When Bi3Ga5O12 [Ia-3d] is calculated with r²SCAN, the bulk elastic modulus is 163 GPa.
We ran r²SCAN on AuLa2Si2 [C2/m, No. 12] and found that its bulk elastic modulus is 77 GPa.
We ran r2SCAN+U on Li5Mo3O12 [P-1, No. 2] and found that its bulk elastic modulus is 33 GPa.
When Al2Cu3Y [Cmmm, No. 65] is calculated with r²SCAN, the bulk elastic modulus is 114 GPa.
We ran r²SCAN on AgFeSe2 [Ibam] and found that its bulk elastic modulus is 21 GPa.
We ran r²SCAN on orthorhombic zinc germanium dinitride and found that its bulk elastic modulus is 186 GPa.
When Rb3Se17Sn4Y18 [C2/m, No. 12] is calculated with r²SCAN, the bulk elastic modulus is 59 GPa.
We ran r2SCAN+rVV10 on Tl2TeCl6 [Fm-3m] and found that its bulk elastic modulus is 23 GPa.
When B4Li [P2/m, No. 10] is calculated with r²SCAN, the bulk elastic modulus is 134 GPa.
When MoO5Si [P2/c, No. 13] is calculated with r2SCAN+U+rVV10, the bulk elastic modulus is 54 GPa.
When LiNbO5Si [P21/c, No. 14] is calculated with r²SCAN, the bulk elastic modulus is 114 GPa.
We ran r²SCAN on AgBa4O12Ta3 [Im-3m, No. 229] and found that its bulk elastic modulus is 144 GPa.
When silicon(IV) sulfide [I41/acd, No. 142] is calculated with r²SCAN, the bulk elastic modulus is 16 GPa.
When NSTh2 [R-3m, No. 166] is calculated with r²SCAN, the bulk elastic modulus is 141 GPa.
We ran r²SCAN on Zr2AsN2 [C2/c] and found that its bulk elastic modulus is 135 GPa.
When Cu5NaS3 [P6322, No. 182] is calculated with r²SCAN, the bulk elastic modulus is 51 GPa.